Compound & Symmetry & Case & Method & Remark & Result \\
\hline
K₂TaNbO₆ & #123 & +4.5% strain applied along the [100] axis & PBEsol & - & strain energy per atom 28.44 meV per atom; uniaxial stress (tension positive) 15.02 GPa \\
LiSbS₂ & #166 & -1% strain applied along the [11-20] axis & PBEsol+D3 & - & strain energy per atom 0.554 meV per atom; uniaxial stress (tension positive) -0.929 GPa \\
Hf4ZrCN4 & Imm2 & -0.8% biaxial strain in the (001) plane & MACE-MPA-0 (machine-learned potential) & - & strain energy per atom 2.599 meV per atom; half-trace of the in-plane stress tensor (compression negative) -4.436 GPa \\
InGaSSe & P-6m2 & -1% biaxial strain in the (0001) plane & PET-MAD-S 1.6+D3(BJ) (machine-learned potential) & - & strain energy per atom 1.713 meV per atom; half-trace of the in-plane stress tensor (compression negative) -1.113 GPa \\
Pt₃Pd₄NiSi₈ & #6 & ε = +3% along [100], all other strain components zero & LDA & doubtful & strain energy per atom 10.92 meV per atom \\
Sc₃In₃GaN₇ & #160 & +2.25% (0001) biaxial strain, out-of-plane dimension fixed & PBEsol & doubtful & strain energy per atom 16.65 meV per atom \\
PbSbAsO₆ & #149 & +2.4% (0001) biaxial strain, out-of-plane dimension fixed & PBEsol & - & strain energy per atom 16.44 meV per atom; half-trace of the in-plane stress tensor (compression negative) 7.750 GPa \\
BN & - & 2D form, +1% equibiaxial in-plane strain & non-SCC DFTB+LJ (tight binding) & - & strain energy per atom 6.246 meV per atom; mean normal membrane stress (tension positive) 3.523 N/m \\